DFT results

- Ca3N2H4 (R-3m), temperature: 300, carriers: electrons, doping: 19: r²SCAN's bands with HSE06's correction to the gap (without spin-orbit coupling) theoretical energy gap E_g of the underlying band structure 3.18 eV
- KGeBr3 (Cc): r²SCAN+rVV10 theoretical minimum direct energy gap 2.49 eV
- Pb4AsSe3 (R-3m): isotropic Eliashberg theory in r²SCAN superconducting transition temperature from isotropic Eliashberg theory 4.9 K
- KAg2VS4 (I-42m): r²SCAN volume 23.4 Å³/atom
- K2Na2BeP2 (R-3m), gap: HSE06, wavelength: 589, thickness: 500: r²SCAN with independent particles and HSE06's gap, at 589 nm refractive index at 589 nm 2.49, birefringence at a wavelength of 589 nm 0.421
- LiZrIn2 (P4/mmm): r²SCAN E_form -0.40 eV atom⁻¹
- LuBi2O4Cl (P4/mmm): r²SCAN+D4 theoretical density 8.86 g/cm³
- GaTeCl (Cmc21): HSE06 theoretical minimum direct energy gap 3.23 eV
- Ac2MgHfO6 (P21/c): HSE06 static dielectric constant 33.8
- RbI3 (C2/m): rev-vdW-DF2 magnetic moment per atom 0.00 μ_B/atom
- K2BrClF2 (I4mm), start: r²SCAN: G0W0@r²SCAN minimum direct G0W0 band gap (r2SCAN starting point) 6.65 eV, E_g,dir − E_g (G0W0 on r2SCAN) 0.00 eV
- ZnAl2S4 (I-4): GGA-PBEsol E_form -1.01 eV atom⁻¹